Simulation summary

Q: What does r2SCAN give for Sr6HfO8 (Fm-3m, #225)?
A: The mean on-site force constant Φ_ii of Sr is 127 N/m, the mean on-site force constant Φ_ii of Hf is 345 N/m and the mean on-site force constant Φ_ii of O is 125 N/m.

Task: estimate the r2SCAN and r2SCAN+rVV10 result for In8Te12S3 (C2/c) (remark: has imaginary modes).
Answer: high-frequency dielectric constant 11.1, index of refraction 3.33, optical anisotropy Δn 0.149, reflectivity below the band gap 0.289, electronic polarisability 137 Å³ per formula unit and maximum polar-mode LO frequency ω_LO 307 cm-1

Q: What does HSE06+SOC give for CB electrons in SrGa2Se4 (Cccm, #66)?
A: The Seebeck coefficient α for a doping density of 1e+18/cm³ at room temperature is -359 uV/K, the Seebeck coefficient α for a doping density of 1e+19/cm³ at room temperature is -173 uV/K and the Seebeck coefficient α for a doping density of 1e+20/cm³ at room temperature is -59 uV/K.

Q: What does r2SCAN+SOC give for AgScSe2 (P-3m1, #164) (remark: The undoped crystal's own electrons and holes change the coefficient by 10 μV/K or more up to 10¹⁸ per cm³ at 900 K, and the second set's often at heavier doping and lower temperature too. Those values hang on the gap, and on giving electrons and holes the same relaxation time. r2SCAN usually makes a gap too narrow. HSE06 gives these bands a gap of 1.38 eV)?
A: The intrinsic carrier concentration at 600 K is 1.2e+16 per cm³ and the intrinsic carrier concentration at 900 K is 4.8e+17 per cm³.

Q: What does HSE06+SOC give for CB electrons in YAgZnF6 (P-31c, #163)?
A: The Seebeck coefficient α for a doping density of 1e+18/cm³ at 900 K is -561 uV/K, the Seebeck coefficient α for a doping density of 1e+19/cm³ at 900 K is -364 uV/K and the Seebeck coefficient α for a doping density of 1e+20/cm³ at 900 K is -180 uV/K.

Q: What does r2SCAN give for SrCaTi2Ge2O10 (P21) (at 300 K)?
A: The cubic-to-harmonic force ratio in percent at classical thermal displacements is 15, the percentage contribution of four-phonon processes to the scattering of heat-carrying phonons is 6 and the coherences' conductivity κ_C as a percentage of total lattice thermal conductivity is 24.

Task: estimate the r2SCAN and HSE06 result for Tm6ReO12 (R-3, #148).
Answer: ε_s 19.7

Q: What does r2SCAN+U give for Y2CoPdO6 (P21/c, #14)?
A: The root-mean-square displacement of Y along one axis at 298 K is 0.070 Å, the root-mean-square displacement of Co along one axis at 298 K is 0.066 Å, the root-mean-square displacement of Pd along one axis at 298 K is 0.054 Å and the root-mean-square displacement of O along one axis at 298 K is 0.079 Å.

Q: What does r2SCAN give for β-Ca3Al2N4 (remark: without LO-TO splitting)?
A: The top zone-centre optical mode is 761 cm-1.

Q: What does r2SCAN+SOC give for CB electrons in CaNb2O6 (C2/m, #12)?
A: The Seebeck coefficient α for a doping density of 1e+18/cm³ at 600 K is -677 uV/K, the Seebeck coefficient α for a doping density of 1e+19/cm³ at 600 K is -479 uV/K, the Seebeck coefficient α for a doping density of 1e+20/cm³ at 600 K is -286 uV/K and the Seebeck coefficient α for a doping density of 1e+21/cm³ at 600 K is -132 uV/K.

Task: estimate the HSE06+SOC result for hole-type charge carriers in beta-MgSO4.
Answer: maximum S²σ/τ at room temperature 15 ×10¹⁰ W/(m K² s), maximum S²σ/τ at 600 K 27 ×10¹⁰ W/(m K² s) and maximum S²σ/τ at 900 K 30 ×10¹⁰ W/(m K² s)

Task: estimate the r2SCAN result for Ir3Sn7 (Im-3m, #229).
Answer: vibrational free energy at 50 K 23 meV/atom, vibrational free energy at 100 K 18 meV/atom, vibrational free energy at 200 K -5 meV/atom, vibrational free energy at 298 K -40 meV/atom, vibrational free energy at 600 K -190 meV/atom and vibrational free energy at 1000 K -450 meV/atom

Q: What does r2SCAN+SOC give for holes in Mg2C3 (Pnnm)?
A: The Seebeck coefficient α for a doping density of 1e+18/cm³ at 900 K is 758 uV/K, the Seebeck coefficient α for a doping density of 1e+19/cm³ at 900 K is 560 uV/K, the Seebeck coefficient α for a doping density of 1e+20/cm³ at 900 K is 363 uV/K and the Seebeck coefficient α for a doping density of 1e+21/cm³ at 900 K is 180 uV/K.

Q: What does r2SCAN and r2SCAN+rVV10 give for HgZn2Te3 (Cc)?
A: The high-frequency dielectric constant is 9.30, the lattice contribution to the permittivity ε_latt is 4.13, the index of refraction is 3.05, the optical anisotropy Δn is 0.038, the reflectivity below the band gap is 0.256 and the electronic polarisability is 31.7 Å³ per formula unit.

Task: estimate the r2SCAN result for BaZrGe2O7 (C2, #5).
Answer: 11 component of the elastic stiffness tensor in Voigt notation 239 GPa, 12 component of the elastic stiffness tensor in Voigt notation 65.6 GPa, 13 component of the elastic stiffness tensor in Voigt notation 87.8 GPa, 22 component of the elastic stiffness tensor in Voigt notation 133 GPa, 23 component of the elastic stiffness tensor in Voigt notation 103 GPa and 33 component of the elastic stiffness tensor in Voigt notation 178 GPa

Task: estimate the r2SCAN result for HgAsP (R3m).
Answer: refractive index for light polarized perpendicular to the c axis 3.790 and refractive index n_c (E ∥ c) 3.225

Q: What does r2SCAN give for AgAuF4 (I4/mcm, #140)?
A: The root-mean-square displacement of Ag along one axis at 298 K is 0.125 Å, the root-mean-square displacement of Au along one axis at 298 K is 0.106 Å and the root-mean-square displacement of F along one axis at 298 K is 0.146 Å.

Q: What does r2SCAN+rVV10 give for Cs2Te (Pnma, #62)?
A: The max. phonon frequency is 112 cm-1, the frequency of the highest longitudinal optical (LO) mode at the Γ point is 112 cm-1, the DOS-weighted average phonon frequency ω_av is 55 cm-1, the Θ_D from the first moment of the phonon DOS is 106 K, the widest gap in the phonon density of states is 0 cm-1 and the zero-point vibrational energy is 10.3 meV/atom.

Q: What does r2SCAN give for MgMoO4 (P2/c, #13)?
A: The maximum polar-mode LO frequency ω_LO is 899 cm-1.

Task: estimate the r2SCAN+SOC result for electrons in Mo2Sb2O11 (R-3m).
Answer: Seebeck coefficient α for a doping density of 1e+18/cm³ at 900 K -707 uV/K, Seebeck coefficient α for a doping density of 1e+19/cm³ at 900 K -509 uV/K, Seebeck coefficient α for a doping density of 1e+20/cm³ at 900 K -314 uV/K and Seebeck coefficient α for a doping density of 1e+21/cm³ at 900 K -141 uV/K

Task: estimate the r2SCAN+rVV10 result for YbOBr (P4/nmm, #129) (remark: without LO-TO splitting).
Answer: top zone-centre optical mode 553 cm-1

Task: estimate the r2SCAN result for Ca3NbN3 (Cmcm, #63) (at 300 kelvin).
Answer: phonon frequency at 50% of cumulative κ_lat (grain size 100 nm) 95 cm-1 and phonon frequency at 90% of cumulative κ_lat (grain size 100 nm) 258 cm-1

Q: What does r2SCAN give for HgZn3O4 (Pmn21, #31)?
A: The thermal pressure coefficient along the a axis at room temperature is 1.4 MPa/K, the thermal pressure coefficient along the b axis at room temperature is 1.3 MPa/K and the thermal pressure slope ∂P_th/∂T along c at room temperature is 1.4 MPa/K.

Task: estimate the r2SCAN result for CaCd2 (Imma).
Answer: mean on-site force constant Φ_ii of Ca 43 N/m and mean on-site force constant Φ_ii of Cd 59 N/m